Calculated properties

B2GP-PLYP-D3(BJ)//ωB97X-D3(BJ) gives gaseous Fe(CO)4(OH2) (name: aquatetracarbonyliron) (remark: not checked against measurements; the double hybrid and the other functionals disagree; spin-contaminated) a vertical electron affinity EA_v of -1.42 eV and an adiabatic electron affinity (anion is a weakly bound complex of fragments) of 0.82 eV.

ωB97M-V//r2SCAN+rVV10 predicts that the reaction Ru(acac)2(CO)2 → Ru(acac)2(CO)* + CO (Ru(acac)2(CO)2 = bis(acetylacetonato)dicarbonylruthenium) on OH/NH-covered β-Si₃N₄(0001), with 6.0 OH nm⁻² and 6.0 NH nm⁻² (in-plane cell area 1.50 nm²) (remark: not checked against measurements; the slab has a lower form) has a ΔE_rxn (separated reactants → adsorbed products) of -0.29 eV, a reaction energy from the separated reactants to the separated products of -0.08 eV and a desorption energy E_des of the gas-phase product of 0.21 eV.

B2GP-PLYP-D3(BJ)//ωB97X-D3(BJ) predicts that the gas-phase DEA reaction SiFCl₂Br + e⁻ → SiFClBr + Cl⁻ (remark: not checked against measurements) has an Eth (thermochemical, 0 K) of 1.15 eV.

r²SCAN gives an In atom (with a share of the trapped electrons; neighbours O at 2.12, 2.12, 2.23, 2.33 and 2.64 Å; nearest metal In at 2.78 Å; 3.52 Å from the defect) at interstitial H (charge -1; as a hydroxyl; nearest metals Zn at 2.5 Å, Ga at 2.5 Å, Zn at 2.5 Å, In at 2.6 Å and In at 2.8 Å) in a-InGaZnO (In:Ga:Zn = 3:1:1) (remark: such values missed their lab check, which had only other elements; a learned potential made the glass; it may ionize in a larger cell; metals trap two of the electrons, and in HSE06 such forms are almost never as stable as charge +1; includes a lasting rearrangement of the glass) a quadrupole coupling constant C_Q of ¹¹⁵In of -251 MHz and an asymmetry parameter η of the electric field gradient tensor of 0.35.

PBE0-D3(BJ)//ωB97X-D3(BJ) predicts that gaseous InMe(O2CH) (name: (formato)(methyl)indium) (remark: not checked against measurements) has a vertical ionisation energy (VIE) of 7.80 eV, an IP_ad of 6.76 eV, a vertical electron affinity EA_v of 1.32 eV, an AEA of 1.83 eV and a vertical electron detachment energy of the anion of 2.23 eV.

rev-vdW-DF2//r2SCAN+rVV10 gives the reaction O-H* + O-TaCl4* → (O)2TaCl3* + HCl (later ligand exchange; following O-H* + TaCl5 → O-TaCl4* + HCl; the grafted Ta is bonded to one O and one OH of the surface) on a-SiO₂ surface, OH coverage 4.1 nm⁻² (in-plane supercell area 1.45 nm²) (remark: not checked against measurements; one patch of a glass that a learned potential made) a reaction energy to the separated products of 0.75 eV, a ΔE_rxn (separated products, best site found) of 0.61 eV, a pre-desorption reaction energy (to adsorbed products) of 0.38 eV and a desorption energy E_des (gaseous product) of 0.37 eV.

harmonic transition-state theory on optB88-vdW//rev-vdW-DF2 predicts that the reaction Ru(cyclo[CCHCHCHCHCH])(chd)* → Ru(chd)* + cyclo[CCHCHCHCHCH]* on Ru/Si-terminated CsCl-type RuSi(110) (chd: 1,3-cyclohexadiene) (remark: the same calculation in rev-vdW-DF2 missed its lab check on barriers) has a lg(k_fwd/s⁻¹) at 200 °C of 5.1, a lg(k_fwd/s⁻¹) at 300 °C of 6.5, a lg(k_fwd/s⁻¹) at 400 °C of 7.5 and a log10 of the reverse rate constant in s⁻¹ at 300 °C, per site at unit coverages of 7.6.

r2SCAN+rVV10 gives the reaction Si-H + HF → Si-F + H2 of one molecule with one Si-H bond in hydrogenated amorphous silicon, with 10% H (modelled as H12Si108) (at one 1.49 Å bond picked for a low transition state, with the attacked Si bonded to H at 1.49, H at 1.49, Si at 2.30 and Si at 2.30 Å, and the leaving H to Si at 1.49 Å, the 2nd of 2 such) (remark: barely checked against measurements; a learned potential made the glass; other bonds change too; some cells of the glass have a lower form; probably about 0.2 eV too low, to judge by coupled cluster on molecules; the highest of 2 saddles) a relative TS energy ΔETS (w.r.t. the gas-phase reactant and guest-free glass) of 1.04 eV.